Sr3FeNiO6 (R-3c) | PBE+U | heat of formation -2.35 eV per atom
ordered W0.75Mo0.25Si2 (P2/m, monoclinic) | optB88-vdW | heat of formation -0.22 eV per atom
AgRbSe (F-43m, cubic) | DFT-r2SCAN | heat of formation -0.46 eV per atom
Co2VHfSi2 (Pmc21, orthorhombic) | DFT-PBEsol (remark: doubtful: it includes the strain energy of another functional's geometry) | heat of formation -0.76 eV per atom